First-principles data

Task: estimate the r2SCAN+rVV10 shifted to the HSE06 gap result for Ca8AuBi5 (I-4).
Answer: calculated onset above band gap 0.31 eV, onset of direct absorption at 10 per μm 1.29 eV, direct absorption at 589 nm 28 per μm and efficiency of an ideal solar cell 0.5 μm thick by direct absorption 21.7 %

Q: What does r2SCAN give for Sc2SiS (Cmcm)?
A: The mean Bader charge (Sc) is 1.54 e, the mean Bader charge (Si) is -1.52 e and the mean Bader charge (S) is -1.56 e.

Task: estimate the r2SCAN result for La2YSnO (P4/mmm).
Answer: absorption of a small sphere in water (400 to 700 nm) 20 μm²/μm³ and absorption of a small sphere in water (700 to 1350 nm) 8.7 μm²/μm³

Task: estimate the r2SCAN result for CsRbTeF6 (P3).
Answer: nearest neighbours (Te–F) 1.97 Å, nearest neighbours (Rb–F) 2.86 Å and nearest neighbours (Cs–F) 2.98 Å

Q: What does r2SCAN give for Ag3O2(CO3)2 (P21/c)?
A: The elastic constant (C11) is 51.7 GPa, the elastic constant (C12) is 30.1 GPa, the elastic constant (C13) is 47.8 GPa, the elastic constant (C22) is 74.5 GPa, the elastic constant (C23) is 36.3 GPa and the elastic constant (C33) is 78.6 GPa.

Q: What does r2SCAN give for Au6Sn2Si (P21/c)?
A: The field gradient Vzz (Sn) is 6.31 ×10²¹ V/m², the field gradient's asymmetry (Sn) is 0.66, the field gradient Vzz (Si) is 4.84 ×10²¹ V/m² and the field gradient's asymmetry (Si) is 0.11.

Q: What does r2SCAN give for SrRh2GeSi (P4/nmm)?
A: The resistivity times mean free path along worst axis is 67.6 ×10⁻¹⁶ Ω m².

Q: What does r2SCAN give for Ag2InF6 (P21/c)?
A: The site moments (Ag) is 0.33 μB.